gas-phase dissociation InMe(O2CH)⁺ → In(O2CH)⁺ + CH3; ωB97M-V//ωB97X-D3(BJ) (remark: not checked against measurements); dissociation energy at 0 K 3.10 eV